Calculated properties

Calculations on a sheet of As2Se3 (C2/m) (2 layers) with r2SCAN+D3(BJ) yield an electron affinity χ of 4.39 eV.